First-principles data

1. NH3-assisted hydrolysis of the Si–Si bond in the silicon cluster model Si(SiH3)3-SiH3 in aqueous solution, 3 further explicit waters, etchant at 1 mol/L, an alternative to the lowest path found, associative path: ωB97M-V/C-PCM//B3LYP-D4 (remark: this method missed its lab check) Gibbs energy barrier at 25 °C (largest rise from the reactants or any minimum reached first) 114.4 kJ/mol